First-principles data

Crystal  Space group  Case  Functional  Result
Cs3CoCl5  I4/mcm, #140  (110)-oriented surface, top layer a half-occupied layer of Cs2Cl2, then Cs  r2SCAN+U+rVV10  Δz of surface Cl (positive away from the slab center) 0.09 Å; Δz of surface Cs (positive away from the slab center) -0.28 Å
YAg2Zn3  P6/mmm  (0001) surface, ending in half a plane of Zn over YAg2  r²SCAN  Δz of surface Zn (positive away from the slab center) -0.28 Å
YRh5  P6/mmm, #191  (10-11)-oriented surface, top layer a half-occupied layer of Rh, then Rh and YRh2  r²SCAN  Δz of surface Rh (positive away from the slab center) -0.08 Å
CaMn2P2  I4/mmm  (001) surface, ending in half a plane of Ca over P  r²SCAN  Δz of surface Ca (positive away from the slab center) -0.58 Å
Gd3MnI3  P21/m, #11  (10-1)-oriented surface, top layer I, then I and Gd  r2SCAN+rVV10  Δz of surface I (positive away from the slab center) -0.27 Å
V5As3  I4/mcm  (101) surface, ending in V over As  r²SCAN  Δz of surface V (positive away from the slab center) -0.28 Å
Co3Ga  Pmmn, #59  (100)-oriented surface, top layer Co3Ga, then Co3Ga  r²SCAN  Δz of surface Co (positive away from the slab center) -0.08 Å; Δz of surface Ga (positive away from the slab center) 0.27 Å
sodium tetraiodoaluminate (NaAlI4)  Pnma, #62  (100)-oriented surface, top layer 2 I, then Na  r2SCAN+rVV10  Δz of surface I (positive away from the slab center) 0.10 Å